Calculated properties

* Hf0.5Zr0.5O2 in the tetragonal P42/nmc structure with Al replacing 6.25% of the cations and H replacing 3.12% of the anions, relaxed lattice parameters and positions (zero stress), one Hf15Zr15Al2O62H2 SQS, no configurational averaging: r2SCAN+rVV10 (remark: the tetragonal cell is distorted, and is tetragonal only on average; the cell is held, and may deform if free) Z*(Al), mean 3.25 e, Z*(Hf), mean 5.19 e, Z*(Zr), mean 5.28 e, Z*(O), mean -2.61 e, Z*(H), mean -0.98 e
* polar orthorhombic (Pca21) HfO2 with Al on 9.38% of the cation sites and V on 9.38% of the cation sites, stress-free, one quasi-random Hf26Al3V3O64 cell: r2SCAN+rVV10 Z*(Al), mean 3.37 e, Z*(Hf), mean 5.26 e, Z*(V), mean 5.48 e, Z*(O), mean -2.55 e